Crystal, Symmetry, System, Theory, Remark, Result
a-SiO₂ slab with 4.1 surface OH per nm², -, "dichlorobis(cyclopentadienyl)hafnium adsorbed on a full inhibitor layer of bis(dimethylamino)dimethylsilane (bound by SiMe2(NMe2)2 + H* → SiC4H12N* + C2H7N; 2.1 per nm²), less one molecule per cell,, 1.45 nm² surface unit cell", HSE06-D3(BJ)//r2SCAN+rVV10, not checked against measurements; one patch of a glass that a learned potential made; the reference layer relaxed to a lower form; the slab has a lower form, non-dissociative adsorption energy (negative if bound) -0.99 eV
gas-phase dissociation Al(OEt)2⁻ → Al(OEt) + OEt⁻, -, -, ωB97M-V//ωB97X-D3(BJ), not checked against measurements, dissociation energy at 0 K 2.54 eV
Cu₂O(100) with 5.6 bridging OH/nm² (model of native copper oxide), -, "reaction [C2H5O]* + Hf(NMe2)4 → NMe2* + [C2H5O]Hf(NMe2)3 (Hf(NMe2)4 = tetrakis(dimethylamido)hafnium) at a full inhibitor layer of ethanol (bound by EtOH + OH* → C2H5O* + H2O; 5.6 per nm²), less one molecule per cell,, supercell area 1.43 nm², p_gas = 10 Pa", transition-state theory on r2SCAN+rVV10, "not checked against measurements; from a constrained structure, not a true saddle; with estimated vibrations", "log10 of the frequency factor for reaction of the adsorbed molecule in s⁻¹ at 250 °C 8.8; log10 of the first-order rate constant for reaction of the adsorbed species, in s⁻¹, at 250 °C -12.6"
gas-phase reaction TiBr → Ti + Br, -, -, a collision-limit estimate on CCSD(T)//PBE0-D3(BJ), not checked against measurements; a ground state's spin is unsure, "log10(k∞,max/s⁻¹) at 200 °C -23.7; log10(k∞,max/s⁻¹) at 300 °C -17.0; log10(k∞,max/s⁻¹) at 400 °C -12.3"
Cu, Fm-3m, "Ta-N pair (Ta on Cu's site and interstitial N), 108-site supercell", r2SCAN meta-GGA, -, pair separation r(Ta–N) for the most stable structure identified 1.90 angstrom
polar orthorhombic Hf₀.₅Zr₀.₅O₂ with Ti substituting for 6.25% of the cations, -, "(111) thin film, in-plane biaxial strain -2%, one Hf₁₅Zr₁₅Ti₂O₆₄ quasirandom supercell, homogeneous ferroelectric switching along the Pbcm path in which O²⁻ penetrates the cation planes", r2SCAN meta-GGA, the same calculation in r2SCAN+rVV10 missed its lab check; real films switch at far lower fields, "intrinsic coercive field from max. dE/dP along the path, forward switching 15.1 MV/cm; intrinsic coercive field for backward switching, from the steepest slope of the energy path 14.7 MV/cm"
amorphous In-Ga oxide (In:Ga = 3:1), -, "O atom (neighbours In at 2.11 Å (which has 6 O), In at 2.17 Å (6 O), In at 2.17 Å (6 O)), defect-free, quenched sample 4, 1 eV broadening, energy scale calibrated to ZnO's measured peak", r2SCAN with half a core hole, not checked against measurements; a learned potential made the glass, cross section at the 1st of 2 maxima in the O K-edge NEXAFS spectrum 1.13 Mb; O K-edge absorption cross section at the 2nd of 2 peaks 1.05 Mb
gas-phase ligand exchange between RuCl₂(CO)₃ and AlH₃ to form RuHCl(CO)₃ and AlH₂Cl, -, -, CCSD(T)//ωB97X-D3(BJ), "not checked against measurements; its basis overbinds saddles with such heavy atoms, so the barrier is probably too low", 298 K enthalpy of the transition structure for elementary step 2 of 2 on the singlet PES relative to infinitely separated reactants -243.6 kJ mol⁻¹